DFT results

Within DFT (r2SCAN), trigonal LaCrTeO6(10-13) surface (space group #163) (remark: may be polar) is found to have a specific surface energy of 1.17 J m-2.

Within DFT (r2SCAN), hexagonal Hf5Sn2N4 (space group #194) is found to have an atomic volume of 14.7 Å3/atom.